First-principles data

[r²SCAN + SOC] Na₂Zn₃Se₄O₁₂ (No. 15): VB spin splitting = 0.00 meV, VB spin-splitting coefficient α = 0.00 eV Å, energy separation of the spin-split conduction bands = 0.00 meV, spin-splitting coefficient α for conduction electrons = 0.00 eV Å